Crystal  Space group  Case  Theory  Remark  Result
amorphous oxide of Ga and Zn in the atomic ratio 1:1  -  Zn atom (bonded to 4 O; 2.67 Å from the defect) at interstitial H (charge -1; as a hydroxyl; nearest metals Ga at 2.4 Å, Zn at 2.4 Å, Zn at 2.7 Å, Zn at 3.1 Å and Zn at 3.2 Å)  DFT (r2SCAN)  not checked against measurements; a learned potential made the glass; metals trap two of the electrons, and in HSE06 such forms are almost never as stable as charge +1; includes a lasting rearrangement of the glass; without the cell's charged background, about 0.2 eV higher per unit of positive charge; with the core hole its sign may differ  initial-state chemical shift of the Zn 1s binding energy from its mean in the defect-free film 0.22 eV; defect-induced initial-state shift in the Zn 1s binding energy of the same atom -0.07 eV
gas-phase reaction BiI → Bi + I  -  -  r²SCAN-D4//PBE0-D3(BJ)  not checked against measurements; spin-orbit coupling is treated only roughly  BDE_298 204.5 kJ mol⁻¹
(2×1)-reconstructed Si(100) surface with each dimer atom capped by a single H  -  band of the twist of CH2 bonded to C and Si (mixed with the rock of CH3 bonded to C; the higher in wavenumber of 2 such; one mode per cell) at the reacting site after the step Si-H* + Si(nPr)(OMe)3 → Si-Si(nPr)(OMe)2* + MeOH, cell area 1.2 nm²  rev-vdW-DF2  not checked against measurements; the product may have lower forms  surface-normal component of the infrared intensity per cell 0.6 km/mol
methylated a-SiO2 slab modeling SiOCH, bearing 2.8 Si-CH3 groups and 1.4 OH groups per nm²  -  reaction O-H* + Ru(EtCp)(NC4H4) → O-Ru(EtCp)* + pyrrole (Ru(EtCp)(NC4H4) = (ethylcyclopentadienyl)(pyrrolyl)ruthenium) at a full inhibitor layer of acetic acid (bound by AcOH + OH* → C2H3O2* + H2O; 0.7 per nm²), 1.45 nm² supercell  ωB97M-V//r²SCAN+rVV10  not checked against measurements; one patch of a glass that a learned potential made; the slab may have a lower form  energy of the adsorbed products relative to the separated reactants 0.57 eV; ΔE_rxn (separated reactants → separated products) 1.43 eV
aluminum adatom on free-standing single-layer 1T-ZrS2  -  -  hybrid DFT (HSE06)  such values missed their lab check  (+/2+) double donor level above the valence band 1.06 eV; (+/2+) double donor level below the conduction band 1.00 eV; absolute (+2/+1) transition level (vacuum level = 0) -6.05 eV
gaseous GaMeCl  -  name: chloro(methyl)gallium  binary-encounter-Bethe (BEB) theory on Hartree-Fock orbitals with an ωB97M-V threshold  not checked against measurements  electron-impact TICS at 70 eV 9.31 Å²; electron-impact TICS at 100 eV 8.96 Å²; electron-impact TICS at 200 eV 7.08 Å²; electron-impact TICS at 500 eV 4.27 Å²; electron-impact TICS at 1000 eV 2.65 Å²
interstitial oxygen in low-density amorphous InGaZnO4 (4.75 g/cm³)  -  q = -1, d(O–Zn) = 2.04 Å, d(O–In) = 2.10, 2.21 Å  DFT (r2SCAN)  a learned potential made the glass  Bader effective charge of that O -1.28 e
Sb in place of one Ta atom 1.2 Å below the Si-terminated TaSi2(10-12) surface  -  Sb relaxes off the site  rev-vdW-DF2  this method missed its lab check on pure metals  ΔE for host + SbH3(g) → host with Sb in place of one Ta + 3/2 H2(g) + Ta(s) 0.18 eV
tetragonal (P42/nmc) Hf0.5Zr0.5O2 with Tb on 12.5% of the cation sites and compensating vacancies on 3.12% of the O sites  -  stress-free, one quasi-random Hf14Zr14Tb4O62 cell  DFT (r2SCAN)  not checked against measurements; the tetragonal cell is distorted, and is tetragonal only on average; nearer to cubic than to tetragonal  average high-frequency dielectric constant ε_∞ 4.81
amorphous Ga-Zn oxide (Ga:Zn = 5:1)  -  Ga atom (bonded to 5 O at 1.79 to 2.22 Å), defect-free, quenched sample 1  HSE06 on r²SCAN geometries  such values missed their lab check; a learned potential made the glass; the sign means little, as η is near 1  ⁷¹Ga QCC (C_Q) 25.1 MHz
B substituting for one Ir atom 4.6 Å beneath the stepped Ir(211) surface  -  structural relaxation displaces boron from the site  r²SCAN+rVV10 on rescaled rev-vdW-DF2 geometries  the same calculation in rev-vdW-DF2 missed its lab check on pure metals  ΔE for host + BH3(g) → host with B in place of one Ir + 3/2 H2(g) + Ir(s) 0.63 eV
outward diffusion of O at the Si-terminated MnP-type RhSi(011) surface  -  axes b < a < c, 1.3 O atoms/nm², from its most stable site 2.15 to 4.3 Å deep to that up to 2.15 Å deep  RPBE + harmonic transition-state theory on rescaled rev-vdW-DF2 geometries and vibrations  not checked against measurements; a whole plane shifted sideways, so it may depend on the slab's size  log₁₀ rate constant (s⁻¹) at 200 °C 11.2; log₁₀ rate constant (s⁻¹) at 300 °C 11.5; log₁₀ rate constant (s⁻¹) at 400 °C 11.7
a 3-atom Mo cluster on TiN(111), with a full layer of O in the places of the next N, and H on one O in three  -  unreacted with the surface  DFT-PBEsol  the same calculation in r2SCAN+rVV10 missed its lab check; rests on an intact structure that is metastable against reacting with the surface; an idealized termination; the flat form isn't level  energy of the heaped or upright form less the flat-lying form 0.00 eV
wurtzite ZnO  P6_3mc, No. 186  O_i center, charge +1, spin 1/2, about C1 symmetry, nucleus: O with 1 O at 1.32 Å and 2 Zn at 2.07 Å, part of the defect and with the most spin, mean of 2 alike  DD-PBE0 on HSE06 geometries  -  ¹⁷O Fermi contact term -37.3 MHz; oxygen-17 anisotropic hyperfine constant b, defined by A∥ = a + 2b -78.4 MHz; ¹⁷O quadrupole coupling constant 15.1 MHz; N↑ − N↓ in the atom's Voronoi cell 0.433 electrons
LaSi2  I4_1/amd, No. 141  off-center substitutional La at the Si site  LAK + defect scattering theory  not checked against measurements  average residual resistivity per at.% over crystal directions, dilute limit 32.6 μΩ cm per at.%
Nd-doped tetragonal (P42/nmc) HfO2 with Nd on 6.25% of cation sites and compensating vacancies on 1.56% of O sites  -  in-plane lattice fixed to the polar phase's (001) plane at -2% biaxial strain, most stable orientation of this phase, one Hf30Nd2O63 special quasirandom structure  r²SCAN+rVV10  this method missed its lab check; the tetragonal cell is distorted, and is tetragonal only on average  ε_r^S (static, mean) 32.3; static κ normal to the film at fixed strain, in-plane fourfold axis 35.5; smallest principal component of the clamped static dielectric tensor 22.5; intermediate principal static κ at fixed strain 35.0; largest principal static relative permittivity ε^S 39.4
the reaction Pt(MeCp)(CH3)* → Pt(MeCp)* + CH3* on Si-terminated PtSi(011) (axes b < a < c)  -  -  r²SCAN+rVV10//rev-vdW-DF2  this method puts whole depositions too far uphill  reaction energy E_rxn, non-interacting separate adsorbates -1.41 eV
electron-capture-induced dissociation of vapor-phase Te(SiH3) into SiH3 and Te⁻  -  -  PBE0-D3(BJ)//ωB97X-D3(BJ)  not checked against measurements  thermodynamic energy threshold E_thr at 0 K 0.77 eV
bare Rh(111)  -  ordered monolayer of the phosphonic acid C12H27O3P (R-PO(OH)2 → RPO3H* + ½ H2, R = dodecyl), 3.22 molecules per nm², 1 per cell  rev-vdW-DF2  not checked against measurements  ΔE_rxn per molecule (vs uncoated surface + gas, negative if favourable) -2.38 eV; ΔE_rxn per unit area (vs uncoated surface + gas, negative if exothermic) -7.7 eV/nm²; work function of the bare surface 5.46 eV
splitting of CH2NH2* into CH2* + NH2* on the mixed hafnium/nitrogen-terminated HfN(100) surface  -  -  rev-vdW-DF2  not checked against measurements; the program warned about an electronic state  reaction energy E_rxn, non-interacting separate adsorbates -0.17 eV
amorphous Al2O3 with 7.2 OH/nm²  -  reaction Mo(CO)6 → Mo(CO)5* + CO at a full inhibitor layer of ethanol (bound by EtOH + OH* → C2H5O* + H2O; 5.4 per nm²), less one molecule per cell,, 1.11 nm² supercell  optB88-vdW//r²SCAN+rVV10  not checked against measurements; an unconfirmed saddle; one patch of a glass that a learned potential made; the slab has a lower form  transition-state energy relative to the separated reactants 2.18 eV; surface reaction barrier starting from the adsorbed state 3.12 eV
C  Fd-3m  interstitial C, in its lowest form at each charge  DD-r²SCAN  the spin is unsure  (-/0) acceptor level above the valence band 4.47 eV; dε(0/-1)/dP, referenced to the VBM 2 meV/GPa; d[E_C − ε(0/-1)]/dP 4 meV/GPa
(-111) surface of monoclinic ZrO2, bare at first, after ligand exchange of 1.5 O per nm² at a ratio of 2 F per O  -  reaction O(surface) + F2(g) → 2 F(surface) + 1/2 O2(g), 1.33 nm² surface cell  rev-vdW-DF2//r²SCAN+rVV10  not checked against measurements  coverage-averaged reaction energy, 0 → this coverage -5.29 eV
Ru  P63/mmc  (30-32) surface, unreconstructed, terrace ending in a close pair of planes, vicinal to (10-11), second lowest-energy edge termination in PBEsol, whose least coordinated atom is Ru with 6 neighbours  LDA on rescaled PBEsol geometries  not checked against measurements  surface energy γ 3.86 J m-2